Calculated properties

| Formula | Functional | Remark | Result |
|---|---|---|---|
| PbO/HfS₂ heterobilayer | r²SCAN+rVV10 | unreliable, as it has next to no gap | E_bind 12.8 meV Å⁻²; d_int 3.47 Å; interface dipole -0.452 eV |
| Cmce Ba5Sb4(001) on Fm-3m BaS(100) | r²SCAN+rVV10 with HSE06 band edges | - | valence band offset ΔEv (positive if lower in BaS) 2.17 eV; conduction band offset ΔEc (positive if lower in BaS) -0.182 eV |
| Im-3m Li(111) on P6/mmm NdGa2(0001) | r²SCAN+rVV10 | - | interface separation energy 2.23 J/m^2; shortest nearest-neighbor distance across the interface 2.60 Å; contact potential difference Φ(Li) − Φ(NdGa₂) -1.44 eV |
| R-3m RbLaO2(10-14) on Fd-3m Si(100) | r²SCAN+rVV10 | - | shortest nearest-neighbor distance across the interface 1.69 Å |
| R-3c Al2O3(01-12) on Pmc21 AlGaN2(010) [wurtzite (10-10)] | r²SCAN+rVV10 with HSE06 band edges | - | valence band offset ΔEv (positive if lower in AlGaN₂) -1.56 eV; conduction band offset ΔEc (positive if lower in AlGaN₂) 2.25 eV |
| cubic GdSb (100) grown on tetragonal YVO₄ (110) | r²SCAN+rVV10 | - | shortest nearest-neighbor distance across the interface 2.25 Å; interface dipole -0.644 eV |
| YTaO₄ (010) (M′-fergusonite type) covered by Ag (001) | r²SCAN+rVV10 | - | metal–substrate distance 2.32 Å |
| GaSb₀.₈₁₂₅As₀.₁₈₇₅/GaSb₀.₅As₀.₅ heterostructure, (001) orientation, at the in-plane lattice constant of InP | HSE06+SOC | - | conduction band offset ΔEc (positive if lower in GaSb0.8125As0.1875) -0.189 eV; valence band offset ΔEv (positive if lower in GaSb0.5As0.5) 0.300 eV; theoretical band gap Eg of GaSb0.8125As0.1875 0.630 eV; theoretical band gap Eg of GaSb0.5As0.5 0.741 eV |
| cubic Pb (100) grown on cubic RbI (100) | r²SCAN+rVV10 | this method failed a lab check: work of separation | interface separation energy 0.246 J/m^2 |
| tetragonal Cu₂CdSiTe₄ (001)/cubic CaS (100) heterojunction | r²SCAN+rVV10 with HSE06 band edges | - | valence band offset ΔEv (positive if lower in CaS) 1.43 eV; conduction band offset ΔEc (positive if lower in CaS) -0.824 eV |
| cubic Au (100) contact to rhombohedral GaGeTe (0001) | r²SCAN+rVV10 with HSE06 band edges | this method failed a lab check: a barrier's change between two metals on one substrate | electron injection barrier 0.405 eV; hole injection barrier 0.399 eV |
| SiC (110) (F-43m)/orthorhombic Sr₂SnS₄ (100) heterojunction | r²SCAN+rVV10 with HSE06 band edges | - | valence band offset ΔEv (positive if lower in Sr₂SnS₄) 1.17 eV; conduction band offset ΔEc (positive if lower in Sr₂SnS₄) -0.196 eV |